Within DD-r²SCANH with spin-orbit coupling, Ba₂TaO₃N (Cmc2₁) is found to have a calculated band gap of 2.70 eV.
CsNbOBr₄ (C2) was studied in DFT-HSE06, where its calculated band gap equals 2.86 eV.